Crystal & System & Theory & Result \\
\hline
intermediate of the gas-phase ligand exchange Rh(MeCp)(chd) + AlCl3 → Rh(chd)Cl + Al(MeCp)Cl2 & singlet, with both the old and the new bonds; chd: 1,3-cyclohexadiene & ωB97X-D3(BJ) & Rh-C bond length (bond that breaks during the reaction) 2.38 Å; Mayer bond order of the Rh–C bond broken in the reaction 0.67; Al-Cl bond length (bond that breaks during the reaction) 2.18 Å; Mayer bond order of the Al–Cl bond broken in the reaction 0.82; d(Rh–Cl) for the bond formed by the reaction 2.52 Å; Mayer bond index of the Rh-Cl bond that the reaction creates 0.40 \\
transition state of the gas-phase protolysis Rh(CH2CHCHCH2)Cp + PH3 → Rh(CH2CHCHCH2)(PH2) + CpH & on the singlet potential energy surface & ωB97X-D3(BJ) & length of the breaking Rh–C bond 2.25 Å; Mayer bond order for the Rh-C bond being cleaved 0.78; length of the breaking H–P bond 1.71 Å; Mayer bond order for the H-P bond being cleaved 0.46; length of the developing rhodium–phosphorus bond 2.25 Å; Mayer bond index for the forming Rh-P bond 0.86 \\
the gas-phase ligand exchange RhCl(CO)2 + Ga(CH3)3 → Rh(CH3)(CO)2 + Ga(CH3)2Cl & - & ωB97X-D3(BJ) & d(Rh–C) of the new bond in the first product 2.04 Å; Mayer bond order of the first product's new rhodium–carbon bond 0.86; Hirshfeld stockholder charge on the first product's rhodium atom 0.23 e; length of the new gallium–chlorine bond in the second reaction product 2.17 Å; MBO(Ga–Cl) for the new bond in the second product 1.04; Hirshfeld atomic charge of Ga in the second reaction product 0.53 e \\